Computed values

KScZr2O6 in P4/mmm, on the lattice of KScTi2O6 by HSE06 => theoretical electronic band gap 3.3 eV
PbSrTiSnO6 in P4/mmm by PBEsol => theoretical electronic band gap 1.8 eV
HfSiO4 in P-6m2, hexagonal, -2% biaxial strain in the (10-10) plane by r²SCAN => theoretical electronic band gap 5.3 eV; vs measured: unstrained HfSiO4 (amorphous): band gap = 6.0 eV
Cu2MnSiTe4 in I-42m, at 4 GPa by LDA => theoretical electronic band gap 0.0 eV